Simulation summary

When Al on Pb's site in galena (PbS) [Fm-3m] is calculated with r²SCAN+rVV10, the closest aluminum–sulfur distance, charge state +1 is 2.27 Å and the displacement of Al from the lattice site in charge state +1 is 0.64 Å.
We ran hybrid DFT (HSE06) on a Sc–Ta defect pair (Sc_Hf–Ta_Hf) in monoclinic hafnium oxide [P2₁/c] (-1 charge state, S = 1/2, symmetry close to C1) and found that its spin population summed over all Hf atoms is 0.07 electrons, its spin population summed over all O atoms is 0.25 electrons, its spin population summed over all Sc atoms is 0.00 electrons and its spin population summed over all Ta atoms is 0.68 electrons.
When the band of the bend of OH bonded to Si (mixed with the Si-O stretch of OH bonded to Si; motion of the slab's own bonds; 2 modes per cell) at the reacting site before the step O-H* + HfCp2Me2 → O-Hf(C5H5)2Me* + CH4 on hydroxylated α-cristobalite SiO₂(101) (single silanols, 4.9 OH/nm²) (1.6 nm² per periodic cell) is calculated with DFT (PBEsol) (remark: such values missed their lab check in r2SCAN+rVV10), the harmonic freq. (intensity-weighted avg.) is 991 1/cm.
When an ordered monolayer of the carboxylic acid C11H5F17O2 (R-COOH → RCOO* + H*, R = 1H,1H,2H,2H-perfluorodecyl, H* on a surface anion) on pristine (110) surface of rutile TiO₂ (2.09 molecules/nm², 2 per cell) is calculated with BEEF-vdW on rev-vdW-DF2 geometries (remark: this kind of calculation missed its lab check; sensitive to the slab's thickness; such changes were mostly too negative), the surface-dipole contribution to the work function change on coating (vacuum-level step, no band bending) is -0.54 eV.